Simulation summary

Crystal & Space group & System & Theory & Lowest optical phonon at the zone centre (negative if imaginary) [cm⁻¹] \\
\hline
In4AlAs5 & I-4m2 & - & PET-OMat-S+D3(BJ) (machine-learned potential) & 42.45 \\
B1 N1 & P-6m2, No. 187 & nanosheet, 2 layers & rev-vdW-DF2 & 31.74 \\
C1 S1 Tl2 V1 & P-6m2, No. 187 & - & SevenNet-l3i5 (machine-learned potential) & 39.47 \\
Cd5 S2 Se1 Te2 & R3m, No. 160 & - & DFT-PBEsol & 21.04 \\
C1 Ge1 Pb2 & R3m, No. 160 & - & PET-OMat-S (machine-learned potential) & 39.31 \\
ordered InP0.5Sb0.5 & R3m, No. 160 & - & SevenNet-l3i5 (machine-learned potential) & 45.45 \\
Bi1 Sb3 Te6 & Pm, No. 6 & - & PET-OMat-S+D3(BJ) (machine-learned potential) & 36.56 \\
Ga1 In1 Se1 Te1 & P3m1, No. 156 & - & DFT (LDA) & 18.48 \\
Pb1 Si1 Zr2 & Pmn2_1, No. 31 & - & DFT-PBE & 56.13 \\
Mo3 Nb2 & C2/m, No. 12 & - & PET-MAD-S 1.6 (machine-learned potential) & 124.3 \\
NiPtGeSi & Pmn21 & - & DFT-PBE & 63.42 \\
ordered Sn0.5Ge0.5S2 & P2/m, No. 10 & - & PET-MAD-S 1.6+D3(BJ) (machine-learned potential) & 89.50 \\